First-principles data

With DFT-r2SCAN, we obtain for Zr at the Σ5 symmetric tilt grain boundary on the (310) plane with [001] tilt axis in fcc Cu (solute at the most compressed Cu site of the GB, 1 atom per 0.81 nm²) (remark: this method missed its lab check; the solute relaxes over 1 Å off that site) a segregation energy from a substitutional site in bulk Cu (negative if bound) of -0.22 eV.